Simulation summary

We ran r²SCAN+rVV10 on Au₂Ni₃Sn₂ [R-3m] and found that its density of states within about 0.2 eV of the Fermi level is 0.435 states/eV per atom.